First-principles data

Calculations on tetragonal CsOsTeO₆ (space group P4̄m2) with r2SCAN+rVV10 yield a net moment of 0.0 μB/atom. With vdW-DF3-opt2, we obtain for rhombohedral Hg₂TiI₆ (space group R3̄) a net moment of 0.0 μB/atom. With r2SCAN meta-GGA, we obtain for InGaO₃ II a net moment of 0.0 μB/atom. With r2SCAN meta-GGA, we obtain for PdAu3Sn6 (space group P3m1) a net moment of 0.0 μB/atom. With r2SCAN meta-GGA, we obtain for Chevrel phase MgMo₆Se₈ a net moment of 0.0 μB/atom. With r2SCAN meta-GGA, we obtain for orthorhombic CsAuO₂ (space group Immm) a net moment of 0.0 μB/atom. Calculations on HfTaN3 (space group Pnma) with r2SCAN meta-GGA yield a net moment of 0.0 μB/atom. Calculations on perovskite LuMnO₃ with r2SCAN meta-GGA yield a net moment of 0.0 μB/atom. Calculations on KAg3Cd(CN)6 (space group C2) with r2SCAN meta-GGA yield a net moment of 0.0 μB/atom. With r2SCAN meta-GGA, we obtain for monoclinic NaIO₄ (space group P2/c) a net moment of 0.0 μB/atom. With r2SCAN+rVV10, we obtain for CaYbAs (space group I4/mmm) (remark: the magnetic order is undecided) a net moment of 0.0 μB/atom. Calculations on K6Co4O11 (space group C2/m) with HSE06 hybrid DFT yield a net moment of 0.0 μB/atom. With r2SCAN meta-GGA, we obtain for hexagonal RhH₂ (space group P6₃mc) a net moment of 0.0 μB/atom. Calculations on tetragonal YCuSiSe₄ (space group I4̄) with r2SCAN+rVV10 yield a net moment of 0.0 μB/atom. Calculations on cubic LaPtSi (space group P2₁3) with r2SCAN meta-GGA yield a net moment of 0.0 μB/atom. With r2SCAN+rVV10, we obtain for Sn2OF2 (space group C2/m) a net moment of 0.0 μB/atom.